Computed values

B3As2Sb [#44] by PBEsol => length of lattice vector a 3.483 Å, lattice constant b 10.45 Å, c-axis lattice parameter 4.933 Å, D_calc 5.622 g/cc, ⟨dNN⟩ 2.095 Å, distance from boron to the closest atom in its first coordination shell 2.069 Å
La2Pd2GeAs [P-6m2], at 2 GPa by r2SCAN => length of lattice vector a 4.349 Å, c-axis lattice parameter 8.190 Å, D_calc 7.899 g/cc, ⟨dNN⟩ 2.750 Å
HfSn2S4Se2 [Cm], +2.4% biaxial strain in the (001) plane by r²SCAN+D3(BJ) => length of lattice vector a 19.80 Å, lattice constant b 3.787 Å, c-axis lattice parameter 5.963 Å, D_calc 5.216 g/cc, ⟨dNN⟩ 2.589 Å, distance from sulfur to the closest atom in its first coordination shell 2.531 Å
YRhNiB2C [#119] by r2SCAN => length of lattice vector a 3.611 Å, c-axis lattice parameter 10.54 Å, D_calc 6.866 g/cc, ⟨dNN⟩ 1.887 Å
Ga2Se2Te [#166] by r²SCAN+rVV10 => length of lattice vector a 3.776 Å, c-axis lattice parameter 28.68 Å, D_calc 5.979 g/cc, ⟨dNN⟩ 2.589 Å, distance from tellurium to the closest atom in its first coordination shell 2.965 Å, longest Te–neighbour distance in the first coordination sphere 2.965 Å
Ca2YN2 [#12] by r2SCAN => length of lattice vector a 6.104 Å, lattice constant b 3.520 Å, c-axis lattice parameter 9.519 Å, D_calc 3.275 g/cc, ⟨dNN⟩ 2.406 Å, mean separation ⟨d⟩ between yttrium and its 6 closest neighbors 2.472 Å
Ir2Cu3 [#12] by r2SCAN => length of lattice vector a 4.615 Å, lattice constant b 2.663 Å, c-axis lattice parameter 10.58 Å, D_calc 14.85 g/cc, ⟨dNN⟩ 2.562 Å, mean separation ⟨d⟩ between copper and its 12 closest neighbors 2.609 Å
MgZnS2 [#156] by r2SCAN => length of lattice vector a 3.906 Å, c-axis lattice parameter 6.377 Å, D_calc 3.031 g/cc, ⟨dNN⟩ 2.363 Å, distance from zinc to the closest atom in its first coordination shell 2.336 Å, longest Zn–neighbour distance in the first coordination sphere 2.375 Å